{"formula": "amorphous SiO2 with a methylated surface, used as a model of SiOCH, having 2.8 Si-CH3 and 1.4 OH per square nanometer", "case": "reaction O-H* + TiI4 → O-TiI3* + HI, 1.45 nm² periodic slab model", "xc": "optB88-vdW//r2SCAN+rVV10", "remark": "not checked against measurements; one patch of a glass that a learned potential made; the slab may have a lower form", "reaction energy with the products still adsorbed, referenced to the separated reactants [eV]": -0.91, "reaction energy from the separated reactants to the separated products [eV]": -0.62, "product desorption energy [eV]": 0.28}
{"formula": "the reaction Mo(Cp)* + O* → Mo(cyclo[CCHCHCHCH])* + OH* on Mo(110)", "xc": "harmonic transition-state theory on rev-vdW-DF2", "remark": "this method missed its lab check on barriers; the barrier may be far too high, as the path may not begin at the reactant's lowest pose", "lg(kf/s⁻¹) at 200 °C, site-normalised, unit coverages": -2.7, "lg(kf/s⁻¹) at 300 °C, site-normalised, unit coverages": 0.1, "lg(kf/s⁻¹) at 400 °C, site-normalised, unit coverages": 2.0, "log10 of the site-normalized backward rate constant in s⁻¹ at unit coverages, 300 °C": 7.1}